formula, symmetry, method, density ρ [g/cc], formation energy with respect to competing phases [meV/atom], cohesive energy (E_coh) [eV/atom], density of states at the Fermi energy [per eV per atom]
Zr7Mn2Te2, Imm2, DFT-r2SCAN, 6.93, 60, 5.03, 0.75